Computed values

formula  space group  system  theory  remark  result
Mg3Pt  P63/mmc  r2SCAN structure  PBEsol + Boltzmann transport with a constant mean free path  the same calculation in r2SCAN missed its lab check; a component's sign depends on the scattering that is assumed  ordinary weak-field Hall coefficient at 295 K (negative if electron-like) (field along a) -0.381 ×10⁻¹⁰ m³/C; ordinary weak-field Hall coefficient at 295 K (negative if electron-like) (field along c) 1.07 ×10⁻¹⁰ m³/C; ordinary weak-field Hall coefficient at 295 K (negative if electron-like) (averaged over directions) 0.105 ×10⁻¹⁰ m³/C
La-Pd compound La3Pd4  R-3, No. 148  r2SCAN lattice parameters and atomic positions  r2SCAN + Boltzmann transport with a constant relaxation time  this method missed its lab check on Hall coefficients for a constant mean free path; the mean Hall coefficient's sign depends on the scattering that is assumed; so anisotropic that a polycrystal's value can lie far from the mean  ordinary weak-field Hall coefficient at 295 K (negative if electron-like) (field along a) 1.40 ×10⁻¹⁰ m³/C; ordinary weak-field Hall coefficient at 295 K (negative if electron-like) (field along c) 6.75 ×10⁻¹⁰ m³/C; ordinary weak-field Hall coefficient at 295 K (negative if electron-like) (averaged over directions) 3.18 ×10⁻¹⁰ m³/C
Lu-Sn compound Lu5Sn3  P63/mcm, No. 193  r2SCAN lattice parameters and atomic positions  r2SCAN + SOC + Boltzmann transport with a constant relaxation time  the same calculation in r2SCAN missed its lab check on Hall coefficients for a constant mean free path; may not be converged  ordinary weak-field Hall coefficient at 295 K (negative if electron-like) (field along a) -24.2 ×10⁻¹⁰ m³/C; ordinary weak-field Hall coefficient at 295 K (negative if electron-like) (field along c) -11.3 ×10⁻¹⁰ m³/C; ordinary weak-field Hall coefficient at 295 K (negative if electron-like) (averaged over directions) -19.9 ×10⁻¹⁰ m³/C
Mn5Si3-type Si3Y5  -  r2SCAN lattice parameters and atomic positions  PBEsol + Boltzmann transport with a constant mean free path  the same calculation in r2SCAN missed its lab check  ordinary weak-field Hall coefficient at 295 K (negative if electron-like) (field along a) -7.10 ×10⁻¹⁰ m³/C; ordinary weak-field Hall coefficient at 295 K (negative if electron-like) (field along c) -31.4 ×10⁻¹⁰ m³/C; ordinary weak-field Hall coefficient at 295 K (negative if electron-like) (averaged over directions) -15.2 ×10⁻¹⁰ m³/C
Ti-Pd compound Ti3Pd5  P4/mmm, No. 123  r2SCAN lattice parameters and atomic positions  LAK + Boltzmann transport with a constant relaxation time  the same calculation in r2SCAN missed its lab check on Hall coefficients for a constant mean free path; the lattice has imaginary phonons at 295 K in one or more functionals; the mean Hall coefficient's sign depends on the scattering that is assumed; so anisotropic that a polycrystal's value can lie far from the mean  ordinary weak-field Hall coefficient at 295 K (negative if electron-like) (field along a) -4.14 ×10⁻¹⁰ m³/C; ordinary weak-field Hall coefficient at 295 K (negative if electron-like) (field along c) 0.765 ×10⁻¹⁰ m³/C; ordinary weak-field Hall coefficient at 295 K (negative if electron-like) (averaged over directions) -2.50 ×10⁻¹⁰ m³/C
platinum selenide (Pt5Se4)  P21/c, No. 14  DFT-r2SCAN optimised structure, b_0 < a_0 < c_0  HSE06 + Boltzmann transport with a constant mean free path  the same calculation in r2SCAN missed its lab check  ordinary weak-field Hall coefficient at 295 K (negative if electron-like) (averaged over directions) 1.49 ×10⁻¹⁰ m³/C
Ta2Co  I4/mcm  r2SCAN structure  r2SCAN + Boltzmann transport with a constant mean free path  this method missed its lab check; the bands' parts of the mean Hall coefficient nearly cancel, so unequal scattering could change even its sign  ordinary weak-field Hall coefficient at 295 K (negative if electron-like) (field along a) 1.75 ×10⁻¹⁰ m³/C; ordinary weak-field Hall coefficient at 295 K (negative if electron-like) (field along c) -2.22 ×10⁻¹⁰ m³/C; ordinary weak-field Hall coefficient at 295 K (negative if electron-like) (averaged over directions) 0.428 ×10⁻¹⁰ m³/C
Hf-Sn compound HfSn  P213, No. 198  r2SCAN lattice parameters and atomic positions  PBEsol + Boltzmann transport with a constant mean free path  the same calculation in r2SCAN missed its lab check; the lattice has imaginary phonons at 295 K in one or more functionals  ordinary weak-field Hall coefficient at 295 K (negative if electron-like) 2.16 ×10⁻¹⁰ m³/C
lanthanum ruthenium germanide (La2Ru3Ge5)  Ibam, No. 72  r²SCAN meta-GGA geometry, axes labelled b, a, c from longest to shortest  r2SCAN + Boltzmann transport with a constant mean free path  this method missed its lab check; the bands' parts of the mean Hall coefficient nearly cancel, so unequal scattering could change even its sign; so anisotropic that a polycrystal's value can lie far from the mean  ordinary weak-field Hall coefficient at 295 K (negative if electron-like) (field along a) 5.47 ×10⁻¹⁰ m³/C; ordinary weak-field Hall coefficient at 295 K (negative if electron-like) (field along b) 58.8 ×10⁻¹⁰ m³/C; ordinary weak-field Hall coefficient at 295 K (negative if electron-like) (field along c) -4.42 ×10⁻¹⁰ m³/C; ordinary weak-field Hall coefficient at 295 K (negative if electron-like) (averaged over directions) 20.0 ×10⁻¹⁰ m³/C
niobium ruthenium phosphide (NbRuP)  Pnma, No. 62  DFT-r2SCAN optimised structure, b_0 < a_0 < c_0  r2SCAN + Boltzmann transport with a constant relaxation time  this method missed its lab check on Hall coefficients for a constant mean free path; so anisotropic that a polycrystal's value can lie far from the mean  ordinary weak-field Hall coefficient at 295 K (negative if electron-like) (field along a) -0.009 ×10⁻¹⁰ m³/C; ordinary weak-field Hall coefficient at 295 K (negative if electron-like) (field along b) -10.8 ×10⁻¹⁰ m³/C; ordinary weak-field Hall coefficient at 295 K (negative if electron-like) (field along c) -12.2 ×10⁻¹⁰ m³/C; ordinary weak-field Hall coefficient at 295 K (negative if electron-like) (averaged over directions) -7.67 ×10⁻¹⁰ m³/C
Ti-Pt compound Ti3Pt5  Ibam, No. 72  DFT-r2SCAN optimised structure, a_0 < c_0 < b_0  HSE06 + Boltzmann transport with a constant mean free path  the same calculation in r2SCAN missed its lab check  ordinary weak-field Hall coefficient at 295 K (negative if electron-like) (field along a) 0.028 ×10⁻¹⁰ m³/C; ordinary weak-field Hall coefficient at 295 K (negative if electron-like) (field along b) 1.54 ×10⁻¹⁰ m³/C; ordinary weak-field Hall coefficient at 295 K (negative if electron-like) (field along c) 5.12 ×10⁻¹⁰ m³/C; ordinary weak-field Hall coefficient at 295 K (negative if electron-like) (averaged over directions) 2.23 ×10⁻¹⁰ m³/C
ruthenium silicide (Ru5Si3)  Pbam, No. 55  r²SCAN meta-GGA geometry, axes labelled b, a, c from longest to shortest  LAK + Boltzmann transport with a constant mean free path  the same calculation in r2SCAN missed its lab check; the mean Hall coefficient's sign depends on the scattering that is assumed; so anisotropic that a polycrystal's value can lie far from the mean  ordinary weak-field Hall coefficient at 295 K (negative if electron-like) (field along a) 0.463 ×10⁻¹⁰ m³/C; ordinary weak-field Hall coefficient at 295 K (negative if electron-like) (field along b) 0.037 ×10⁻¹⁰ m³/C; ordinary weak-field Hall coefficient at 295 K (negative if electron-like) (field along c) -2.46 ×10⁻¹⁰ m³/C; ordinary weak-field Hall coefficient at 295 K (negative if electron-like) (averaged over directions) -0.654 ×10⁻¹⁰ m³/C
La-Hg compound LaHg3  P63/mmc, No. 194  r2SCAN lattice parameters and atomic positions  LAK + Boltzmann transport with a constant mean free path  the same calculation in r2SCAN missed its lab check; the mean Hall coefficient's sign depends on the scattering that is assumed  ordinary weak-field Hall coefficient at 295 K (negative if electron-like) (field along a) 0.199 ×10⁻¹⁰ m³/C; ordinary weak-field Hall coefficient at 295 K (negative if electron-like) (field along c) 1.17 ×10⁻¹⁰ m³/C; ordinary weak-field Hall coefficient at 295 K (negative if electron-like) (averaged over directions) 0.523 ×10⁻¹⁰ m³/C
Ca-Zn-Sn compound CaZnSn  P63mc, No. 186  r2SCAN lattice parameters and atomic positions  LAK + Boltzmann transport with a constant relaxation time  the same calculation in r2SCAN missed its lab check on Hall coefficients for a constant mean free path; the mean Hall coefficient's sign depends on the scattering that is assumed  ordinary weak-field Hall coefficient at 295 K (negative if electron-like) (field along a) 73.1 ×10⁻¹⁰ m³/C; ordinary weak-field Hall coefficient at 295 K (negative if electron-like) (field along c) 42.9 ×10⁻¹⁰ m³/C; ordinary weak-field Hall coefficient at 295 K (negative if electron-like) (averaged over directions) 63.1 ×10⁻¹⁰ m³/C
Hg-Cd compound Hg2Cd  I4/mmm, No. 139  r2SCAN lattice parameters and atomic positions  r2SCAN + SOC + Boltzmann transport with a constant mean free path  the same calculation in r2SCAN missed its lab check; the lattice has imaginary phonons at 295 K in one or more functionals; the mean Hall coefficient's sign depends on the scattering that is assumed  ordinary weak-field Hall coefficient at 295 K (negative if electron-like) (field along a) 1.21 ×10⁻¹⁰ m³/C; ordinary weak-field Hall coefficient at 295 K (negative if electron-like) (field along c) 0.471 ×10⁻¹⁰ m³/C; ordinary weak-field Hall coefficient at 295 K (negative if electron-like) (averaged over directions) 0.966 ×10⁻¹⁰ m³/C
CsCl-type InPd  -  r2SCAN lattice parameters and atomic positions  LAK + Boltzmann transport with a constant mean free path  the same calculation in r2SCAN missed its lab check  ordinary weak-field Hall coefficient at 295 K (negative if electron-like) 0.682 ×10⁻¹⁰ m³/C
Hf2Pd  Fd-3m  r2SCAN structure  LAK + Boltzmann transport with a constant mean free path  the same calculation in r2SCAN missed its lab check; it has a gap, or nearly one, in some functional, so may be no metal  ordinary weak-field Hall coefficient at 295 K (negative if electron-like) 10.0 ×10⁻¹⁰ m³/C
TiCuSi  Pnma  r2SCAN structure, axes b < a < c  PBEsol + Boltzmann transport with a constant mean free path  the same calculation in r2SCAN missed its lab check  ordinary weak-field Hall coefficient at 295 K (negative if electron-like) (field along a) 2.24 ×10⁻¹⁰ m³/C; ordinary weak-field Hall coefficient at 295 K (negative if electron-like) (field along b) 5.64 ×10⁻¹⁰ m³/C; ordinary weak-field Hall coefficient at 295 K (negative if electron-like) (field along c) 0.875 ×10⁻¹⁰ m³/C; ordinary weak-field Hall coefficient at 295 K (negative if electron-like) (averaged over directions) 2.92 ×10⁻¹⁰ m³/C
A15 Nb3Os  Pm-3n  r2SCAN structure  LAK + Boltzmann transport with a constant relaxation time  the same calculation in r2SCAN missed its lab check on Hall coefficients for a constant mean free path  ordinary weak-field Hall coefficient at 295 K (negative if electron-like) -0.058 ×10⁻¹⁰ m³/C
beta-LiSn  -  r2SCAN lattice parameters and atomic positions  LAK + Boltzmann transport with a constant mean free path  the same calculation in r2SCAN missed its lab check  ordinary weak-field Hall coefficient at 295 K (negative if electron-like) (field along a) 5.71 ×10⁻¹⁰ m³/C; ordinary weak-field Hall coefficient at 295 K (negative if electron-like) (field along c) 1.76 ×10⁻¹⁰ m³/C; ordinary weak-field Hall coefficient at 295 K (negative if electron-like) (averaged over directions) 4.39 ×10⁻¹⁰ m³/C
La-Rh-In compound La2RhIn8  P4/mmm, No. 123  r2SCAN lattice parameters and atomic positions  r2SCAN + Boltzmann transport with a constant relaxation time  this method missed its lab check on Hall coefficients for a constant mean free path; so anisotropic that a polycrystal's value can lie far from the mean  ordinary weak-field Hall coefficient at 295 K (negative if electron-like) (field along a) -2.05 ×10⁻¹⁰ m³/C; ordinary weak-field Hall coefficient at 295 K (negative if electron-like) (field along c) -4.65 ×10⁻¹⁰ m³/C; ordinary weak-field Hall coefficient at 295 K (negative if electron-like) (averaged over directions) -2.92 ×10⁻¹⁰ m³/C
SnTaS2  P63/mmc  r2SCAN structure  HSE06 + Boltzmann transport with a constant relaxation time  the same calculation in r2SCAN missed its lab check on Hall coefficients for a constant mean free path; may not be converged; so anisotropic that a polycrystal's value can lie far from the mean  ordinary weak-field Hall coefficient at 295 K (negative if electron-like) (field along a) 2.74 ×10⁻¹⁰ m³/C; ordinary weak-field Hall coefficient at 295 K (negative if electron-like) (field along c) 0.399 ×10⁻¹⁰ m³/C; ordinary weak-field Hall coefficient at 295 K (negative if electron-like) (averaged over directions) 1.96 ×10⁻¹⁰ m³/C
Ba-Ga-Al compound Ba3Ga2Al3  P63/mmc, No. 194  r2SCAN lattice parameters and atomic positions  r2SCAN + SOC + Boltzmann transport with a constant mean free path  the same calculation in r2SCAN missed its lab check; a component's sign depends on the scattering that is assumed  ordinary weak-field Hall coefficient at 295 K (negative if electron-like) (field along a) 11.2 ×10⁻¹⁰ m³/C; ordinary weak-field Hall coefficient at 295 K (negative if electron-like) (field along c) 4.94 ×10⁻¹⁰ m³/C; ordinary weak-field Hall coefficient at 295 K (negative if electron-like) (averaged over directions) 9.09 ×10⁻¹⁰ m³/C
cesium silver gold chloride (Cs2AgAuCl6)  Fm-3m, No. 225  r2SCAN lattice parameters and atomic positions  LAK + Boltzmann transport with a constant mean free path  the same calculation in r2SCAN missed its lab check; without dispersion, so weakly bound layers or chains may lie too far apart; the mean Hall coefficient's sign depends on the scattering that is assumed  ordinary weak-field Hall coefficient at 295 K (negative if electron-like) -5.28 ×10⁻¹⁰ m³/C